V on Si's site near the interface of nitrided SiO2 on the polar faces of 4H-SiC, 3.1 Å deep on the 4H-SiC side of interface 1, nitrided SiO2/Si-face 4H-SiC(0001) by HSE06 (remark: one site in one model) -> ε(+1/0) − E_VBM, 4H-SiC 0.76 eV, ε(0/-1) − E_VBM, 4H-SiC 1.70 eV